Rh7Ag (space group Fm-3m, #225) by GGA-PBEsol -> Poisson's ratio (Voigt–Reuss–Hill average) 0.289, aggregate compressional wave velocity VP 5.955 km/s, polycrystalline shear wave velocity 3.244 km/s, θD from the mean sound velocity 448.6 K
Hf6SnSi (space group Pm-3) by r²SCAN -> Poisson's ratio (Voigt–Reuss–Hill average) 0.314, aggregate compressional wave velocity VP 3.883 km/s, polycrystalline shear wave velocity 2.021 km/s, θD from the mean sound velocity 245.9 K